First-principles data

With r²SCAN, we obtain for an O atom (bonded to 3 In and 1 Zn at 2.08 to 2.27 Å) in low-density amorphous structure of InGaZnO$_{4}$ at 5.24 grams per cubic centimetre (non-defective cell, melt-quench realization 6) (remark: such values missed their lab check; a learned potential made the glass) a quadrupole coupling C_Q of ¹⁷O of -2.20 MHz and a field-gradient asymmetry η of 0.64.